Q: What does r2SCAN shifted to the HSE06 gap give for triclinic Zr₂ON₂ (P1)?
A: The 589 nm refractive index for polarization 4° off the c-axis is 2.67, the principal refractive index at 589 nm (28° from a) is 2.68 and the refractive index at 589 nm for light polarized at 56° to b is 2.69.

Q: What does r2SCAN+rVV10 shifted to the HSE06 gap give for Rb2As3 (Fmmm)?
A: The a-axis refractive index at 589 nm is 1.88, the b-axis refractive index at 589 nm is 1.88 and the refractive index for 589 nm light polarised parallel to the c-axis is 1.08.

Task: estimate the r²SCAN result for YCuO3 (Pbcm).
Answer: bulk modulus B0 146 GPa

Q: What does r²SCAN give for Zr3Co2Ir (Cmmm)?
A: The avg. Bader charge (Zr) is 1.47 e, the avg. Bader charge (Co) is -1.15 e and the avg. Bader charge (Ir) is -2.11 e.

Q: What does r²SCAN give for tetragonal MgNi₄Si₂ (I4/mcm)?
A: The absorptive part of the interband relative permittivity at 0.5 eV is 63, the absorptive part of the interband relative permittivity at 0.75 eV is 36, the absorptive part of the interband relative permittivity at 1 eV is 27, the absorptive part of the interband relative permittivity at 1.25 eV is 21, the absorptive part of the interband relative permittivity at 1.5 eV is 22 and the absorptive part of the interband relative permittivity at 2 eV is 13.

Q: What does r²SCAN give for monoclinic Pt₃Cu₆Au (P2₁/m)?
A: The Fermi-level density of states g(EF) in the presence of SOC is 0.36 per eV per atom.

Q: What does r²SCAN give for tetragonal Ca₂PdPt₄Si₃ (P4̄m2)?
A: The avg. Bader charge (Ca) is 1.45 e, the avg. Bader charge (Pd) is -0.27 e, the avg. Bader charge (Pt) is -1.36 e and the avg. Bader charge (Si) is 0.94 e.

Q: What does r2SCAN+rVV10 shifted to the HSE06 gap give for monoclinic C₆H₉ClN₂O₂ (C2/c)?
A: The direct optical absorption onset E_onset at 1 μm⁻¹ is 5.66 eV, the calculated onset energy in excess of the band gap Eg is 0.20 eV, the direct optical absorption onset E_onset at 10 μm⁻¹ is 5.79 eV, the α_dir(589 nm) is 0.00 per μm and the limiting efficiency of a 0.5-micrometre-thick solar cell based on the direct absorption spectrum is 0.0 %.

Task: estimate the r²SCAN result for tetragonal TiVCu (P4/nmm).
Answer: PDOS(EF) of titanium 3d orbitals per eV per atom of Ti 0.92, PDOS(EF) of vanadium 3d orbitals per eV per atom of V 0.95 and PDOS(EF) of copper 3d orbitals per eV per atom of Cu 0.076

Q: What does r²SCAN give for the 119Sn Mössbauer spectrum of monoclinic Sr₃PtSn₃ (C2/m)?
A: The site-averaged isomer shift δIS (CaSnO₃ or SnO₂ reference) is 1.97 mm/s.

Task: estimate the r²SCAN result for tetragonal MgTa₂Pd₉ (P4/mmm).
Answer: reflectance trough wavelength 400 nm and dip reflectance 58 %

Q: What does r²SCAN give for trigonal Zr₂PdAl₆ (P3̄m1)?
A: The σ_abs/V for a small spherical nanoparticle in water at λ = 400–700 nm is 12 μm²/μm³ and the σ_abs/V for a small spherical nanoparticle in water at λ = 700–1350 nm is 4.2 μm²/μm³.